Task: estimate the LAK on r²SCAN geometries result for an O atom (bonded to 1 In, 1 Ga and 1 Zn; 1.74 Å from the defect) at interstitial H (charge +1; as a hydroxyl; nearest metals Ga at 2.4 Å, Zn at 2.5 Å, In at 2.7 Å, Ga at 2.8 Å and In at 3.1 Å) in amorphous InGaZnO4 (remark: such values missed their lab check; a learned potential made the glass).
Answer: ¹⁷O quadrupole coupling C_Q (eQV_zz/h) 4.06 MHz